amorphous SiO2 with 4.1 OH per nm², band of the O-H stretch of OH bonded to Si (2 modes per cell) at the reacting site before the step O-H* + Si(nPr)(OMe)3 → O-Si(OMe)3* + C3H8, 1.5 nm² cell
functional: rev-vdW-DF2
remark: not checked against measurements; one small patch, and a learned potential made the glass
infrared intensity (per cell, field normal to the surface): 60 km/mol